First-principles data

silicon-I, Se_{Si}–Al_{Si} complex, charge 0, spin 1/2, about C3v symmetry, nucleus: Si with 4 Si at 2.36 Å, 3.7 Å from the atom with the most spin, mean of 6 alike; HSE06 hybrid DFT (remark: probably depends on the cell's size; the isotropic part lacks core polarization); principal ²⁹Si hyperfine value (smallest in size) -15.2 MHz; principal ²⁹Si hyperfine value (middle in size) -16.2 MHz; principal ²⁹Si hyperfine value (largest in size) -18.2 MHz
4H-silicon carbide, Hᵢ–Ga_{Si} complex, 4H polytype, charge -1, spin 1/2, on the quasi-cubic site of Si, about Cs symmetry, nucleus: Si with 4 C at 1.89 to 1.91 Å and 1 H at 2.00 Å, 2.0 Å from the atom with the most spin; HSE06 hybrid DFT (remark: this charge is never the stable one; the isotropic part lacks core polarization); principal ²⁹Si hyperfine value (smallest in size) -33.1 MHz; principal ²⁹Si hyperfine value (middle in size) -34.4 MHz; principal ²⁹Si hyperfine value (largest in size) -34.9 MHz